Simulation summary

| Compound | Space group | Functional | Bulk modulus K [GPa] |
|---|---|---|---|
| Zn₃Cd₃Se₅Te | P3m1 | Stillinger-Weber (force field) | 60 |